Simulation summary

Formula; System; Theory; Remark; Result
SiH2Cl2 on anatase TiO2(001) after fluorination, bearing 4.7 terminal F per square nanometre; molecularly adsorbed at 0.78 per nm²; ωB97M-V//r2SCAN+rVV10; "not checked against measurements; partly dissociated, with a bond stretched by over 18%; the real surface's reconstruction is left out; at best metastable, as a reacted form is lower in r2SCAN+rVV10"; adsorption energy E_ads (negative = exothermic) -0.84 eV
hydroxylated α-cristobalite SiO2(101) with 4.9 single silanols per nm²; "reaction O-Ni(acac)* + H2O → O-Ni(OH)* + Hacac (co-reactant's ligand exchange; following O-H* + Ni(acac)2 → O-Ni(acac)* + Hacac; the grafted Ni is bonded to one O and one OH of the surface), in-plane supercell area 1.63 nm²"; ωB97M-V//r2SCAN+rVV10; not checked against measurements; "adsorption energy before reaction (negative if bound) -0.87 eV; net reaction energy including product desorption, from separated reactants to separated products 1.66 eV; reaction energy from separated reactants to separated products, best site found 1.17 eV; energy of reaction from isolated reactants to adsorbed products, before any product desorbs 0.67 eV; energy required to desorb the gaseous product 0.99 eV"